1. rhombohedral zinc indium gallium oxide (ZnInGaO₄) (R3m), substitutional germanium on the zinc site (Ge_Zn), chemical potentials referenced to the elemental phases: r2SCAN with HSE06 band edges (remark: not checked against measurements) defect formation energy at mid-gap -1.94 eV, preferred defect charge q with the electron chemical potential at mid-gap 2 e
2. cubic In₂O₃, substitutional palladium on the indium site (Pd_In), site 8a, first shell 6 × O at 2.18 Å on average, μi = μi(elemental): hybrid DFT (HSE06) (remark: a hybrid suits this metal reservoir poorly; not checked against measurements) defect formation energy at mid-gap 2.73 eV, preferred defect charge q with the electron chemical potential at mid-gap 1 e, formation energy in the +1 charge state with the Fermi level at the valence band maximum 1.43 eV, formation energy in the 0 charge state with the Fermi level at the valence band maximum 3.70 eV
3. MgAl2O4 spinel (Fd-3m), interstitial Cr, with the pure elements as reservoirs: hybrid DFT (HSE06) (remark: a lower state may be missing; a hybrid suits this metal reservoir poorly; not checked against measurements) defect formation energy at mid-gap 3.81 eV, preferred defect charge q with the electron chemical potential at mid-gap 3 e, formation energy in the +4 charge state with the Fermi level at the valence band maximum -7.03 eV, formation energy in the +3 charge state with the Fermi level at the valence band maximum -6.96 eV, formation energy in the +2 charge state with the Fermi level at the valence band maximum -3.25 eV, formation energy in the +1 charge state with the Fermi level at the valence band maximum 1.85 eV
4. α-Ga₂O₃ (R3̄c), substitutional titanium on the gallium site (Ti_Ga), chemical potentials referenced to the elemental phases: hybrid DFT (HSE06) (remark: a hybrid suits this metal reservoir poorly; not checked against measurements) defect formation energy at mid-gap -4.22 eV, preferred defect charge q with the electron chemical potential at mid-gap 1 e, formation energy in the +1 charge state with the Fermi level at the valence band maximum -6.54 eV, formation energy in the 0 charge state with the Fermi level at the valence band maximum -2.60 eV